Simulation summary

## CoCuSn2 (P-3m1), Zn substituting for Co, 11.1% Zn
DFT-PBEsol results
density of states within about 0.4 eV of the Fermi level: 0.618 states/eV per atom

## Al12Mo (Im-3)
DFT (LDA) results
density of states within about 0.4 eV of the Fermi level: 0.323 states/eV per atom

## Ti3CN2 (C2/m), Mn substituting for Ti (site 1 of 2), 1 in 15
DFT-PBEsol results
density of states within about 0.4 eV of the Fermi level: 0.370 states/eV per atom
spin polarisation near the Fermi level: 0.29 %
net spin moment of the cell: 0.692 μB
largest spin moment on one atom: 0.803 μB

## FeAsTe3, two-dimensional (2D) nanosheet
DFT-PBE results
remark: doubtful
density of states within about 0.4 eV of the Fermi level: 0.670 states/eV per atom
spin polarisation near the Fermi level: -55.69 %

## Fe2CaPAs (I4mm)
DFT-PBEsol results
density of states within about 0.4 eV of the Fermi level: 0.547 states/eV per atom

## fcc In
DFT-PBEsol results
density of states within about 0.4 eV of the Fermi level: 0.471 states/eV per atom

## Ti6ZrHfN8 (P2/m)
DFT (r2SCAN) results
density of states within about 0.4 eV of the Fermi level: 0.390 states/eV per atom
energy of mixing from ZrTi3N4 and HfTi3N4 in the R-3m structure: 0.744 meV/atom

## A15 Mo3Si (Pm-3n)
DFT-PBEsol results
density of states within about 0.4 eV of the Fermi level: 0.484 states/eV per atom